First-principles data

Task: estimate the r²SCAN result for delafossite AgInO2 (space group R-3m, no. 166).
Answer: net magnetic moment μ 0.00 μ_B/atom

Task: estimate the HSE06 result for MgSb2O6 (space group P-31m, no. 162).
Answer: net magnetic moment μ 0.00 μ_B/atom